First-principles data

crystal  space group  method  result  experiment
Ba$_2$Sn  Pnma, #62  r²SCAN+rVV10  calculated density 5.04 g cm⁻³; formation energy with respect to competing phases -63 meV atom⁻¹; energy of cohesion 3.43 eV per atom  -
CHf$_3$MgN$_3$  Pm$\bar{3}$m, #221  r2SCAN  calculated density 11.05 g cm⁻³; formation energy with respect to competing phases -22 meV atom⁻¹; energy of cohesion 7.04 eV per atom; DOS at E$_F$ 0.11 per eV per atom  -
As$_2$Nb$_3$Te$_2$  R3m, #160  optB86b-vdW  calculated density 7.64 g cm⁻³; formation energy with respect to competing phases 28 meV atom⁻¹; DOS at E$_F$ 0.57 per eV per atom  -
PbSi  F$\bar{4}$3m, #216  r2SCAN  calculated density 6.53 g cm⁻³; formation energy with respect to competing phases 411 meV atom⁻¹; energy of cohesion 3.33 eV per atom; DOS at E$_F$ 0.055 per eV per atom  -
As$_3$Te$_4$  R$\bar{3}$m, #166  vdW-DF-cx  calculated density 6.58 g cm⁻³; formation energy with respect to competing phases 45 meV atom⁻¹; DOS at E$_F$ 0.50 per eV per atom  -
FeB-type HfB  Pnma  r2SCAN  calculated density 12.17 g cm⁻³; formation energy with respect to competing phases 14 meV atom⁻¹; energy of cohesion 7.07 eV per atom; DOS at E$_F$ 0.37 per eV per atom  density 12.19 g/cm³ (orthorhombic, theoretical density)
Ag$_5$InSn  C2/c, #15  r2SCAN  calculated density 9.53 g cm⁻³; formation energy with respect to competing phases 41 meV atom⁻¹; energy of cohesion 2.84 eV per atom; DOS at E$_F$ 0.27 per eV per atom  -
ordered Ta$_{0.25}$Nb$_{0.75}$C  Pm$\bar{3}$m, #221  r2SCAN  calculated density 9.40 g cm⁻³; formation energy with respect to competing phases 12 meV atom⁻¹; energy of cohesion 7.87 eV per atom; DOS at E$_F$ 0.34 per eV per atom  -
NiGeO3  C2/c  r²SCAN+U  calculated density 5.55 g cm⁻³; formation energy with respect to competing phases 27 meV atom⁻¹  -
Fe$_2$La$_2$NSi$_2$  C2/m, #12  r2SCAN  calculated density 6.00 g cm⁻³; formation energy with respect to competing phases 73 meV atom⁻¹; energy of cohesion 5.23 eV per atom; DOS at E$_F$ 0.38 per eV per atom  -
LaP$_3$PbS$_{12}$SiSn$_2$  P1, #1  r2SCAN  calculated density 3.80 g cm⁻³; formation energy with respect to competing phases 15 meV atom⁻¹; energy of cohesion 3.94 eV per atom  -
Sc2PbB  P63/mmc  PBEsol  calculated density 6.50 g cm⁻³; formation energy with respect to competing phases 363 meV atom⁻¹; DOS at E$_F$ 0.84 per eV per atom  -
Sb$_3$Te$_3$Y$_4$  P4mm, #99  r²SCAN+rVV10  calculated density 6.22 g cm⁻³; formation energy with respect to competing phases 44 meV atom⁻¹; energy of cohesion 4.72 eV per atom; DOS at E$_F$ 0.24 per eV per atom  -
GdMgRuB6  P2/m  r2SCAN  calculated density 6.31 g cm⁻³; formation energy with respect to competing phases 129 meV atom⁻¹; energy of cohesion 5.90 eV per atom; DOS at E$_F$ 0.17 per eV per atom  -
hcp rhenium  P6$_3$/mmc, #194  r2SCAN  calculated density 21.04 g cm⁻³; formation energy with respect to competing phases 0 meV atom⁻¹; energy of cohesion 7.54 eV per atom; DOS at E$_F$ 0.71 per eV per atom  density 21.02 g/cm³ (hcp, 293 K), cohesive energy 8.1 eV per atom (0 K)
CrO2  Pnma  r2SCAN  calculated density 4.50 g cm⁻³; formation energy with respect to competing phases 71 meV atom⁻¹; energy of cohesion 5.17 eV per atom; DOS at E$_F$ 0.19 per eV per atom  CrO2 (P42/mnm): density 4.9 g/cm³, cohesive energy 5.16 eV per atom
Bi$_{2}$AlTe$_{3}$  P-3m1  r²SCAN+D4  calculated density 6.52 g cm⁻³; formation energy with respect to competing phases 81 meV atom⁻¹  -
Cu$_2$LiPSe$_4$  I$\bar{4}$, #82  r2SCAN  calculated density 4.76 g cm⁻³; energy of cohesion 3.28 eV per atom  -
Cr$_5$O$_{12}$  Pbcn, #60  r²SCAN+U  calculated density 3.71 g cm⁻³; formation energy with respect to competing phases 15 meV atom⁻¹  -
N$_4$NiSc$_5$  P6$_3$/mmc, #194  r2SCAN  calculated density 4.52 g cm⁻³; formation energy with respect to competing phases 101 meV atom⁻¹; energy of cohesion 6.13 eV per atom; DOS at E$_F$ 0.16 per eV per atom  -
bismuth antimonide  P6$_3$mc, #186  r²SCAN+rVV10  calculated density 6.27 g cm⁻³; formation energy with respect to competing phases 157 meV atom⁻¹; energy of cohesion 2.51 eV per atom  BiSb (R-3m): density 8.392 g/cm³ (284.15 K, specific gravity of Bi-Sb alloy)
CoRhSc$_2$  P4/mmm, #123  r2SCAN  calculated density 6.48 g cm⁻³; energy of cohesion 5.24 eV per atom; DOS at E$_F$ 0.266 per eV per atom  -
PrRe$_4$Si$_2$  Cmmm, #65  r2SCAN  calculated density 12.99 g cm⁻³; DOS at E$_F$ 0.602 per eV per atom  -
O$_6$PbRu$_2$  P$\bar{3}$1m, #162  r2SCAN  calculated density 6.90 g cm⁻³; formation energy with respect to competing phases -11 meV atom⁻¹; energy of cohesion 4.78 eV per atom  -